DFT results

| Formula | System | Functional | Remark | Enthalpy of mixing from the two-dimensional end members PtPdSe2S2 and PtPdSe2Te2 of the same structure type [meV atom⁻¹] |
|---|---|---|---|---|
| ordered PtPdSe2Te1.5S0.5 | nanosheet | GGA-PBEsol | doubtful: it includes the strain energy of another functional's geometry | 4.838 |